Simulation summary

rhombohedral cesium germanium chloride, under biaxial strain of +1.5% in the (0001) plane
functional: HSE06@PBE
computed band gap: 2.91 eV

Al4 N3 P1 in P4̄3m
functional: optB88-vdW
energy of formation: -1.17 eV per atom